Formula, System, Theory, Remark, Result
"amorphous mixed oxide of indium, gallium and zinc in the atomic proportions 3:1:1", "In atom (bonded to 5 O; 3.98 Å from the defect) at an O vacancy with one H 2.7 Å away (charge -1; as H on metal; the missing O was bonded to 2 In and 1 Ga; the metals nearest to the vacant site are In at 1.5 Å, Ga at 1.7 Å, In at 2.9 Å, Zn at 3.2 Å and In at 3.3 Å)", r2SCAN meta-GGA, "such values missed their lab check, which had only other elements; a learned potential made the glass; metals trap two of the electrons, and in HSE06 such forms are almost never as stable as charge +1; includes a lasting rearrangement of the glass", quadrupole coupling C_Q of ¹¹⁵In -239 MHz; field-gradient asymmetry η 0.82
amorphous In-Zn oxide (In:Zn = 1:2), "In atom (bonded to 5 O at 2.05 to 2.39 Å), defect-free, quenched sample 6", r²SCAN with semicore states, "such values missed their lab check, which had only other elements; a learned potential made the glass", quadrupole coupling C_Q of ¹¹⁵In 283 MHz
"indium zinc oxide (amorphous, 5 In per 1 Zn)", "In atom (bonded to 6 O; 3.47 Å from the defect) at an O vacancy holding two H (charge 0; as two H on metals; the missing O was bonded to 3 In; nearest metals In at 2.0 Å, In at 2.3 Å, In at 2.5 Å, Zn at 2.9 Å and In at 3.4 Å)", LAK on r²SCAN geometries, "such values missed their lab check, which had only other elements; a learned potential made the glass", quadrupole coupling C_Q of ¹¹⁵In 182 MHz
In₂O₃ with an amorphous structure, "In atom (bonded to 5 O at 2.10 to 2.21 Å), sample 7, generated by quenching, no defect introduced", r²SCAN with semicore states, "such values missed their lab check, which had only other elements; a learned potential made the glass", quadrupole coupling C_Q of ¹¹⁵In -169 MHz
amorphous In-Ga-Zn oxide (In:Ga:Zn = 10:1:1), "In atom (bonded to 6 O; 3.17 Å from the defect) at interstitial H (charge +1; as a hydroxyl; nearest metals In at 2.7 Å, In at 2.7 Å, In at 2.7 Å, In at 3.2 Å and In at 3.2 Å)", HSE06 on r²SCAN geometries, "such values missed their lab check, which had only other elements; a learned potential made the glass; the structure isn't a minimum in HSE06; the sign means little, as η is near 1", quadrupole coupling C_Q of ¹¹⁵In 326 MHz
"indium zinc oxide (amorphous, 2 In per 1 Zn)", "In atom (bonded to 6 O; 2.43 Å from the defect) at interstitial H (charge -1; as a hydroxyl; nearest metals In at 2.4 Å, In at 2.6 Å, Zn at 2.7 Å, Zn at 2.7 Å and In at 2.8 Å)", HSE06 on r²SCAN geometries, "such values missed their lab check, which had only other elements; a learned potential made the glass; it may ionize in a larger cell; metals trap two of the electrons, and in HSE06 such forms are almost never as stable as charge +1", quadrupole coupling C_Q of ¹¹⁵In 115 MHz
"amorphous mixed oxide of indium, gallium and zinc in the atomic proportions 2:1:3", "In atom (bonded to 6 O; 3.24 Å from the defect) at interstitial H (charge +1; as a hydroxyl; nearest metals Zn at 2.5 Å, Zn at 2.5 Å, Zn at 2.6 Å, In at 2.7 Å and In at 3.2 Å)", r2SCAN meta-GGA, "such values missed their lab check, which had only other elements; a learned potential made the glass; includes a lasting rearrangement of the glass", quadrupole coupling C_Q of ¹¹⁵In 195 MHz; field-gradient asymmetry η 0.28
"indium gallium oxide (amorphous, 3 In per 1 Ga)", "In atom (bonded to 6 O; 2.41 Å from the defect) at interstitial H (charge +1; as a hydroxyl; nearest metals In at 2.4 Å, In at 2.4 Å, In at 2.8 Å, In at 2.9 Å and In at 2.9 Å)", LAK on r²SCAN geometries, "such values missed their lab check, which had only other elements; a learned potential made the glass", quadrupole coupling C_Q of ¹¹⁵In 205 MHz